## am-InGaZnO₄ with a surface OH concentration of 6.9 per nm², C atom (bonded to 3 F and C; one of 2 alike) of intact adsorbed hexafluoroacetylacetone (enol), coverage 0.86 × 10¹⁴ cm⁻²
PBEsol ΔSCF on r2SCAN+rVV10 geometries results
remark: not checked against measurements; one small patch, and a learned potential made the glass; the surface is metastable, as it has a lower form; at best metastable, as a reacted form is lower; a bond of the surface opens
C 1s BE shift relative to the C site in gaseous H(hfac) with bonds to 3 F and C and heavy-atom neighbors at 1.32, 1.34, 1.35 and 1.54 Å: -1.55 eV